Calculations on silicon and cerium co-doped ZrO2, monoclinic P21/c polymorph, 3.12% and 3.12% of cation sites respectively (stress-free, Zr30SiCeO64 SQS supercell, one configuration) with PBEsol (remark: not checked against measurements) yield an energy relative to the polar Pca21 phase of -43.0 meV per formula unit.

Calculations on P21/c Hf0.5Zr0.5O2 with 12.5% of the cations replaced by Eu, charge-balanced by O vacancies at 3.12% site concentration (stress-free, Hf14Zr14Eu4O62 SQS supercell, one configuration) with HSE06 on r2SCAN+rVV10 geometries (remark: not checked against measurements) yield an energy relative to the polar Pca21 phase of -35.2 meV per formula unit.

With r²SCAN, we obtain for orthorhombic antipolar ZrO2 (space group No. 61, Pbca) containing scandium on 6.25% and molybdenum on 3.12% of its cation sites (stress-free, Zr29Sc2MoO64 SQS supercell, one configuration) (remark: not checked against measurements) an energy relative to the polar Pca21 phase of -5.8 meV per formula unit.

Calculations on the nonpolar orthorhombic Pbcn polymorph of Hf0.5Zr0.5O2 in which Al occupies 3.12% of the metal positions and H occupies 1.56% of the anion positions (stress-free, Zr16Hf15AlO63H SQS supercell, one configuration) with r²SCAN (remark: not checked against measurements) yield an energy relative to the polar Pca21 phase of 44.0 meV per formula unit.